Simulation summary

formula & system & functional & remark & d$_{min}$(H–Si), adsorbate H to surface Si [angstrom] \\
\hline
atomic H adsorbed on Si-terminated Mo$_{3}$Si(110) precovered with 17.7 H per nm² & simulation cell of 1.35 nm² in the surface plane & rev-vdW-DF2 & the layer rearranges into a higher form than its reference, and a lower one may exist; an adsorbed state may be short-lived; the search may have missed a lower arrangement of the layer & 1.49 \\